Computed values

We ran HSE06-D3(BJ)//r2SCAN+rVV10 on the reaction BH3(g) → BH2* + H* (dissociative adsorption; BH2 goes to the Ge atom and H to the Si atom) at the two atoms of one dimer (bare Si and bare Ge) on clean Si0.5Ge0.5(001)-2×1, strained to the lattice of Si (−2.0%) (2.36 nm² cell) (remark: not checked against measurements; one random arrangement of the alloy; other bonds change too) and found that its reaction energy ΔE, separated reactants → product is -1.82 eV. When the etch step (*O)SiF3 + HF(g) + HF(g) → *OH + HF(g) + SiF4(g) (HF breaking the last Si-O back bond, with a second HF as the proton's relay; once the site has reacted with 1 HF) on hydroxylated (0001) surface of α-quartz SiO2 with 9.7 geminal silanol groups nm⁻² (1.44 nm² cell) is calculated with r2SCAN+rVV10 (remark: not checked against measurements; other bonds change too), the energy of the separated products relative to the separated reactants is -0.22 eV, the reaction energy from the separated reactants to the adsorbed products, before desorption is -0.53 eV and the combined desorption energy of the two gas-phase products is 0.32 eV. When the reaction Al(CH3CH(CH2)CH3)(acac)* → Al(CH3CH(CH2)CH3)* + acac* on Al/Cu-terminated θ-CuAl2(101) (acac: acetylacetonate) is calculated with RPBE//rev-vdW-DF2 (remark: this method puts whole depositions too far uphill), the Δ_rE for separately adsorbed species is 0.17 eV. We ran rev-vdW-DF2 on the reaction Ti(CH3)Cp2* → Ti(CH3)(Cp)* + (Cp)* on Si/Ti-terminated C54-TiSi2(131) (axes a < b < c) (remark: this method puts whole depositions too far uphill; an adsorbate's ring lies on the surface, and has nearly left its metal) and found that its Δ_rE for separately adsorbed species is -1.50 eV. We ran HSE06-D3(BJ)//r2SCAN+rVV10 on the reaction Br* + H* → HBr(g) (recombinative desorption) at two neighbouring top atoms (Si-Br and Si-H) on otherwise H-passivated Si(111) surface (1.15 nm² cell) (remark: not checked against measurements) and found that its energy of the separated products relative to the initial state is 3.31 eV, its ΔE_r to the adsorbed state, before desorption is 3.05 eV and its energy change on desorption of the product molecule (adsorbed → gas) is 0.25 eV. We ran r2SCAN+rVV10//rev-vdW-DF2 on the reaction Ta((CH3)3CN)(N(CH3)2)2(NH)* → Ta((CH3)3CN)(N(CH3)2)(NH)* + N(CH3)2* on N-terminated ε-TaN(10-11) (remark: this method puts whole depositions too far uphill) and found that its Δ_rE for separately adsorbed species is -1.35 eV. We ran PBE0-D3(BJ) on r2SCAN+rVV10 geometries on the reaction Si-N + H2 → Si-H + H-N of one molecule with one Si-N bond in amorphous-phase Si4O5N2 (at one 1.74 Å bond picked as typical, with the attacked Si bonded to 2 O and 2 N, and the leaving N to 3 Si at angles of 115° and 126° to the bond) (remark: the same calculation in r2SCAN+rVV10 missed its lab check on reaction energies; a learned potential made the glass) and found that its reaction energy relative to the gas-phase molecule and the pristine glass (negative = exothermic) is 0.79 eV. When splitting of an adsorbed CF species into atomic C and atomic F, both adsorbed on Rh(100) is calculated with RPBE//rev-vdW-DF2 (remark: not checked against measurements), the Δ_rE for separately adsorbed species is -0.30 eV. When SiBr3CH3(ads) → SiBr3(ads) + CH3(ads) on Mo/Si-terminated t-MoSi2(110) is calculated with optB88-vdW//rev-vdW-DF2 (remark: not checked against measurements), the Δ_rE for separately adsorbed species is 0.54 eV. We ran optB88-vdW//rev-vdW-DF2 on Co(tmeda)Cl2(ads) + SiI3(ads) → Co(tmeda)Cl(ads) + SiClI3(ads) on CoSi2(111) with Si termination (tmeda: tetramethylethylenediamine) (remark: this method puts whole depositions too far uphill) and found that its Δ_rE for separately adsorbed species is 0.43 eV. When acac* → CH3CCHC(CH3)O* + O* on Al/Ru-terminated RuAl(110) (acac: acetylacetonate) is calculated with rev-vdW-DF2 (remark: not checked against measurements), the Δ_rE for separately adsorbed species is -0.51 eV. We ran RPBE//rev-vdW-DF2 on the dissociation of adsorbed CF3C(O)O into adsorbed CF2C(O)O and F on F-precovered Ir(111) (7.8 F atoms per nm²) (1.03 nm² cell) (remark: not checked against measurements) and found that its Δ_rE for separately adsorbed species is 1.41 eV. We ran RPBE//rev-vdW-DF2 on the decomposition of N2O* into NO* and N* over Ru(0001) with MeCp preadsorbed at 1.9 × 10¹⁴ cm⁻² (1.59 nm² cell) (remark: not checked against measurements) and found that its Δ_rE for separately adsorbed species is -2.23 eV. We ran r2SCAN+rVV10 on the ligand transfer F* + SnCl4 → Cl* + SnFCl3, which hands Cl to a top Zn atom (originally bonded to 5 F) on (110) ZnF2 surface (1.65 nm² cell) (remark: not checked against measurements; the product has a lower form) and found that its energy of the separated products relative to the separated reactants is 0.60 eV and its energy of the desorbed gaseous product relative to its adsorbed state is 2.51 eV. When the reaction PHC(CH3)3* → PH* + H* + CH2C(CH3)2(g) (β-hydride elimination; the group's β H atom goes to a surface P atom that is bonded to its site) at two bonded surface atoms (Ga-PHC(CH3)3 and P-H) on otherwise bare GaP(110) (1.25 nm² cell) is calculated with HSE06-D3(BJ)//r2SCAN+rVV10 (remark: not checked against measurements), the E_rxn to fully separated products is 1.77 eV, the reaction energy ΔE before by-product desorption, products adsorbed is 1.21 eV and the energy needed to release the adsorbed product into the gas phase is 0.56 eV. We ran r2SCAN on r2SCAN+rVV10 geometries on the reaction S-S + CH3OH → S-OCH3 + H-S of one molecule with one S-S bond in amorphous GeS2 (at one 2.05 Å bond picked as typical, with the attacked S bonded to 1 S and 1 Ge, and the leaving S to 1 S and 1 Ge at an angle of 93° to the bond) (remark: the same calculation in r2SCAN+rVV10 missed its lab check on reaction energies; a learned potential made the glass) and found that its reaction energy relative to the gas-phase molecule and the pristine glass (negative = exothermic) is 1.11 eV. We ran r2SCAN+rVV10//rev-vdW-DF2 on the reaction Cu(hfac)(cod)* + H* → Cu(cod)* + Hhfac* on Al/Cu-terminated η2-CuAl(001) (axes b < c < a) (Hhfac: hexafluoroacetylacetone (enol), cod: 1,5-cyclooctadiene, hfac: hexafluoroacetylacetonate) (remark: this method puts whole depositions too far uphill; an adsorbed state has a lower form, perhaps behind a barrier) and found that its Δ_rE for separately adsorbed species is -0.56 eV. We ran r2SCAN+rVV10//rev-vdW-DF2 on I stripping from SiI2OC(CH3)(CHC(CH3)(O))* to SiIOC(CH3)(CHC(CH3)(O))* + I* on ScSi(010) with Sc/Si termination (axes c < a < b) (remark: not checked against measurements) and found that its Δ_rE for separately adsorbed species is -1.31 eV. When the reaction H* + H* → H2(g) (recombinative desorption) at two top atoms that face each other across a trough (In-H and As-H) on otherwise clean InAs(110) (1.57 nm² cell) is calculated with ωB97M-V//r2SCAN+rVV10 (remark: not checked against measurements), the E_rxn to fully separated products is -0.34 eV, the reaction energy ΔE before by-product desorption, products adsorbed is -0.45 eV and the energy needed to release the adsorbed product into the gas phase is 0.11 eV. When the reaction SiH2Cl2* → SiH2Cl* + Cl* on Ru/Si-terminated CsCl-type RuSi(110) precovered with 2.1 tmm per nm² (0.97 nm² cell, tmm: trimethylenemethane) is calculated with RPBE//rev-vdW-DF2 (remark: not checked against measurements; the surface itself rearranges; the layer rearranges into a higher form than its reference, and a lower one may exist; an adsorbed state may be short-lived; it may split as it lands), the Δ_rE for separately adsorbed species is -0.66 eV. When the reaction Cl* + H* → HCl(g) (recombinative desorption) at neighbouring atoms of two dimers in one row (Ge-Cl and Ge-H) on otherwise H-saturated Ge(001)-2×1 with in-plane strain ε∥ = −1.5% (2.48 nm² cell) is calculated with rev-vdW-DF2//r2SCAN+rVV10 (remark: not checked against measurements), the E_rxn to fully separated products is 1.91 eV, the reaction energy ΔE before by-product desorption, products adsorbed is 1.89 eV and the energy needed to release the adsorbed product into the gas phase is 0.02 eV. We ran optB88-vdW//rev-vdW-DF2 on the reaction C2* → 2 C* on Al/Co-terminated CoAl(110) precovered with 6.6 AlCl per nm² (0.91 nm² cell) (remark: not checked against measurements) and found that its Δ_rE for separately adsorbed species is 0.01 eV. We ran rev-vdW-DF2//r2SCAN+rVV10 on the reaction W(CO)5* → W(CO)4* + CO* (further dissociation; following W(CO)6 → W(CO)5* + CO*; the grafted W is bonded to four Cu of the surface) on clean Cu(111) (0.88 nm² cell) (remark: not checked against measurements) and found that its energy of reaction is 0.54 eV. We ran PBE0-D3(BJ) on r2SCAN+rVV10 geometries on the reaction Si-O + H2S → Si-SH + H-O of one molecule with one Si-O bond in organosilicate glass (SiCOH) with CH3/Si = 1/3 (Si30C10O55H30 model) (at one 1.6 Å bond picked as typical, with the attacked Si bonded to 4 O, and the leaving O to 2 Si at an angle of 145° to the bond) (remark: the same calculation in r2SCAN+rVV10 missed its lab check on reaction energies; the glass is a bond-switching model) and found that its reaction energy relative to the gas-phase molecule and the pristine glass (negative = exothermic) is 1.18 eV.